tetragonal SnAlKO4 (I-4, no. 82)
functional: HSE06
calculated energy gap: 4.80 eV

HfAgGa2 (P4/mmm)
functional: PBEsol
volume: 16.8 Å^3/atom

monoclinic ordered PbSnSe0.5S0.5Te (P2/m, no. 10)
functional: SCAN
volume: 29.8 Å^3/atom

trigonal AlNb2WC2 (P3m1, no. 156)
functional: WC
DOS near E_F (about ±0.4 eV): 0.424 states/eV per atom

hexagonal ZnPtBa (P63/mmc, no. 194), uniaxial ε_[11-20] = +2%, ε_⊥ = 0
functional: r2SCAN
DOS near E_F (about ±0.2 eV): 0.406 states/eV per atom
energy relative to the unstrained structure: 2.965 meV/atom
σ_uniaxial (tensile > 0): 1.837 GPa

rhombohedral BiMgO3 (R3, no. 146)
functional: LDA
calculated energy gap: 0.94 eV

orthorhombic Sc4As3S (Cmmm, no. 65), +2% isotropic strain within the (001) plane
functional: PET-MAD-S 1.6 (machine-learned potential)
energy relative to the unstrained structure: 8.509 meV/atom
average of the two in-plane principal stresses (tension taken as positive): 3.287 GPa

VInSbF6 (P3), +1% biaxial strain in the (0001) plane
functional: r2SCAN+rVV10
highest spin magnetic moment among all atomic sites: 2.357 Bohr magnetons
energy relative to the unstrained structure: 0.774 meV/atom
average of the two in-plane principal stresses (tension taken as positive): 0.774 GPa

Sr2RhGaN (P4/mmm)
functional: r2SCAN
ρλ along the c-axis: 8.532 10⁻¹⁶ Ω m²

monoclinic Zn2GeSeS3 (Cm, no. 8)
functional: r2SCAN+SOC
calculated E_g^dir: 2.636 eV

trigonal Ge3Ga3Sb3SeS2 (P31m, no. 157), uniaxial [11-20] strain of +2%
functional: rVV10
calculated E_g^dir: 0.575 eV

HfGe2 (Fddd), on the lattice of TiGe2
functional: SOGGA
DOS near E_F (about ±0.2 eV): 0.279 states/eV per atom